[r²SCAN+rVV10] Ge2Te3 (space group P-31m), sheet, 4 layers: average nearest-neighbor distance = 2.613 Å, out-of-plane distance between the outermost atoms = 25.03 Å, average interlayer spacing = 7.082 Å
[PBEsol] GdPt2In (space group P63/mmc), (10-10) facet, 11.8 Å film: average nearest-neighbor distance = 2.735 Å, vertical distance between the film's topmost and bottommost nuclei = 10.09 Å, minimum atomic pair distance r_min = 2.638 Å
[PBEsol] Sr6N2OF3 (space group C2/m), (010) facet, 11.1 Å film: average nearest-neighbor distance = 2.446 Å, vertical distance between the film's topmost and bottommost nuclei = 9.611 Å, minimum atomic pair distance r_min = 2.346 Å
[HSE06] PbCdSnS3 (space group P3m1), (11-20) facet, 4.0 Å film: average nearest-neighbor distance = 2.582 Å, vertical distance between the film's topmost and bottommost nuclei = 2.290 Å, minimum atomic pair distance r_min = 2.538 Å
[r²SCAN] TiIrCoGe (space group I-4m2), (100) facet, 3.8 Å film: average nearest-neighbor distance = 2.251 Å, vertical distance between the film's topmost and bottommost nuclei = 2.298 Å, minimum atomic pair distance r_min = 2.115 Å
[PBEsol] Co5Ni2, (001) film, about 11 Å thick ({210} on the underlying cubic axes), with Cu for the outermost Co: average nearest-neighbor distance = 2.420 Å, out-of-plane distance between the outermost atoms = 10.01 Å, nearest-neighbour separation between a substitutional atom and the host film = 2.434 Å
[PBEsol] Mg2HgZnSe4 (space group I-42m), (100) surface, 14.8 Å film: average nearest-neighbor distance = 2.533 Å, vertical distance between the film's topmost and bottommost nuclei = 14.87 Å, minimum atomic pair distance r_min = 2.422 Å
[r²SCAN] CdSnZn2Te4 (space group C2/m), (100) facet, 20.5 Å film: average nearest-neighbor distance = 2.813 Å, vertical distance between the film's topmost and bottommost nuclei = 18.46 Å, minimum atomic pair distance r_min = 2.564 Å
[r²SCAN] Au9Sn (space group C2/m), (010) facet, 8.3 Å film: average nearest-neighbor distance = 2.870 Å, vertical distance between the film's topmost and bottommost nuclei = 6.814 Å, minimum atomic pair distance r_min = 2.847 Å
[r²SCAN] Ta5Mo4Pt (space group P4/mmm), (101) surface, 6.3 Å film: average nearest-neighbor distance = 2.600 Å, vertical distance between the film's topmost and bottommost nuclei = 5.340 Å, minimum atomic pair distance r_min = 2.528 Å
[HSE06] RbNaSe (space group P4/nmm), (100) facet, 4.8 Å film: average nearest-neighbor distance = 2.936 Å, vertical distance between the film's topmost and bottommost nuclei = 3.114 Å, minimum atomic pair distance r_min = 2.796 Å
[r²SCAN] RhNiZn2 (space group Fm-3m), (110) surface, 4.1 Å film: average nearest-neighbor distance = 2.513 Å, vertical distance between the film's topmost and bottommost nuclei = 2.484 Å, minimum atomic pair distance r_min = 2.511 Å
[r²SCAN] HfTi4C2N3 (space group C2/m), (001) facet, 19.3 Å film: average nearest-neighbor distance = 2.077 Å, vertical distance between the film's topmost and bottommost nuclei = 18.56 Å, minimum atomic pair distance r_min = 1.881 Å
[r²SCAN] YP5 (yttrium pentaphosphide) (space group P21/m), (001) facet, 5.2 Å film: average nearest-neighbor distance = 2.244 Å, vertical distance between the film's topmost and bottommost nuclei = 5.888 Å, minimum atomic pair distance r_min = 2.116 Å
[PBEsol] Ag2SiTe3 (space group P21/c), (010) facet, 10.9 Å film: average nearest-neighbor distance = 2.569 Å, vertical distance between the film's topmost and bottommost nuclei = 9.849 Å, minimum atomic pair distance r_min = 2.468 Å
[HSE06] BaTiF6 (space group R-3m), (11-20) surface, 11.1 Å film: average nearest-neighbor distance = 1.975 Å, vertical distance between the film's topmost and bottommost nuclei = 10.04 Å, minimum atomic pair distance r_min = 1.829 Å
[r²SCAN] La2Rh2Au (space group P4/mbm), (100) facet, 7.4 Å film: average nearest-neighbor distance = 2.716 Å, vertical distance between the film's topmost and bottommost nuclei = 6.310 Å, minimum atomic pair distance r_min = 2.658 Å
[PBEsol] CrFe2Rh (space group I4/mmm), (100) facet, 3.6 Å film: average nearest-neighbor distance = 2.316 Å, vertical distance between the film's topmost and bottommost nuclei = 1.744 Å, minimum atomic pair distance r_min = 2.257 Å
[r²SCAN] Ca2Sc2Sb2P (space group I4/mmm), (100) facet, 7.2 Å film: average nearest-neighbor distance = 2.759 Å, vertical distance between the film's topmost and bottommost nuclei = 5.458 Å, minimum atomic pair distance r_min = 2.439 Å
[r²SCAN] Nb2TiMoC4 (space group I-4m2), (100) facet, 6.6 Å film: average nearest-neighbor distance = 2.123 Å, vertical distance between the film's topmost and bottommost nuclei = 4.619 Å, minimum atomic pair distance r_min = 2.011 Å
[PBEsol] HfSnSe2Te2 (space group C2/m), (100) facet, 12.5 Å film: average nearest-neighbor distance = 2.770 Å, vertical distance between the film's topmost and bottommost nuclei = 10.01 Å, minimum atomic pair distance r_min = 2.648 Å
[HSE06+D3] Hf5SSe8Te (space group Cm), sheet, 2 layers: average nearest-neighbor distance = 2.634 Å, out-of-plane distance between the outermost atoms = 9.863 Å, average interlayer spacing = 6.426 Å
[r²SCAN] Ru4Rh (space group P-3m1), (0001) facet, 21.3 Å film: average nearest-neighbor distance = 2.628 Å, vertical distance between the film's topmost and bottommost nuclei = 19.12 Å, minimum atomic pair distance r_min = 2.610 Å
[r²SCAN] BaPt2Sb2 (space group C2/m), (110) facet, 14.3 Å film: average nearest-neighbor distance = 2.776 Å, vertical distance between the film's topmost and bottommost nuclei = 12.36 Å, minimum atomic pair distance r_min = 2.582 Å
[PBEsol] MnCuGa (space group P-6m2), (11-20) surface, 8.1 Å film: average nearest-neighbor distance = 2.460 Å, vertical distance between the film's topmost and bottommost nuclei = 6.440 Å, minimum atomic pair distance r_min = 2.328 Å
[r²SCAN] ScZrZn2 (space group Fm-3m), (110) facet, 9.3 Å film: average nearest-neighbor distance = 2.831 Å, vertical distance between the film's topmost and bottommost nuclei = 7.149 Å, minimum atomic pair distance r_min = 2.802 Å
[r²SCAN] MoGaO4 (space group I41md), (110) facet, 6.9 Å film: average nearest-neighbor distance = 1.855 Å, vertical distance between the film's topmost and bottommost nuclei = 6.507 Å, minimum atomic pair distance r_min = 1.782 Å
[HSE06] ScCuSSe (space group C2/m), (100) surface, 18.6 Å film: average nearest-neighbor distance = 2.396 Å, vertical distance between the film's topmost and bottommost nuclei = 16.75 Å, minimum atomic pair distance r_min = 2.246 Å
[r²SCAN] SrRh2O6 (space group P-31m), (11-20) surface, 5.2 Å film: average nearest-neighbor distance = 1.886 Å, vertical distance between the film's topmost and bottommost nuclei = 4.188 Å, minimum atomic pair distance r_min = 1.770 Å
[HSE06] CaSnTeO6 (space group P312), (11-20) facet, 5.3 Å film: average nearest-neighbor distance = 1.909 Å, vertical distance between the film's topmost and bottommost nuclei = 4.648 Å, minimum atomic pair distance r_min = 1.806 Å
[r²SCAN] Hf2WGa2 (space group P4/mbm), (100) facet, 10.3 Å film: average nearest-neighbor distance = 2.635 Å, vertical distance between the film's topmost and bottommost nuclei = 9.143 Å, minimum atomic pair distance r_min = 2.471 Å
[PBEsol] B20 manganese monosilicide (space group P213), (001) facet, 4.5 Å film: average nearest-neighbor distance = 2.336 Å, vertical distance between the film's topmost and bottommost nuclei = 2.991 Å, minimum atomic pair distance r_min = 2.305 Å